First-principles data

Crystal	Symmetry	System	Functional	Remark	Result
amorphous Al2O3 with 7.2 OH per nm²	-	reaction C5HF6O2* + H* → Hhfac at a full inhibitor layer of hexafluoroacetylacetone (enol) (bound by Hhfac + OH* → C5HO2F6* + H2O; 2.7 per nm²), 1.11 nm² cell	transition-state theory on HSE06-D3(BJ)//r²SCAN+rVV10	r2SCAN+rVV10 missed its lab check on layers' densities and losses; one patch of a glass that a learned potential made; the slab has a lower form	forward activation energy from the Arrhenius equation at 250 °C 1.08 eV; log10(k<sub>f</sub>/s⁻¹) at 250 °C 3.0; decadic logarithm of the reverse reaction rate constant, k in s⁻¹, at 250 °C 12.4
wurtzite GaN	P63mc	As on N's site next to a vacancy of N, charge +3	r2SCAN	such values missed their lab check	initial-state chemical shift of the nitrogen 1s binding energy for one atom 2.9 Å from the centre of the defect, referenced to the perfect lattice 1.27 eV; N 1s binding-energy shift from the defect-free crystal in the initial-state approximation (average of 2 atoms 3.5 Å from the defect center) 1.43 eV; initial-state chemical shift of the nitrogen 1s binding energy for one atom 3.9 Å from the centre of the defect, referenced to the perfect lattice 1.50 eV; N 1s binding-energy shift from the defect-free crystal in the initial-state approximation (average of 2 atoms 4.1 Å from the defect center) 1.35 eV; N 1s binding-energy shift from the defect-free crystal in the initial-state approximation (average of 2 atoms 4.5 Å from the defect center) 1.29 eV
gaseous ZrH4	-	name: zirconium tetrahydride	ωB97M-V//ωB97X-D3(BJ)	-	Zr(4d) character of the attached electron's orbital at the anion's equilibrium geometry 96 %; excess-electron orbital RMS radius (optimised anion) 1.5 Å
SiHI<sub>2</sub>* dissociation to SiI<sub>2</sub>* + H* on Si-terminated IrSi(011) (cell axes ordered b < a < c)	-	-	harmonic transition-state theory on r²SCAN+rVV10//rev-vdW-DF2	the same calculation in rev-vdW-DF2 missed its lab check on barriers	decadic logarithm of the forward rate coefficient in s⁻¹ at 200 °C 7.9; decadic logarithm of the forward rate coefficient in s⁻¹ at 300 °C 8.8; decadic logarithm of the forward rate coefficient in s⁻¹ at 400 °C 9.5; log10 of the site-normalized backward rate constant in s⁻¹ at unit coverages, 300 °C 5.1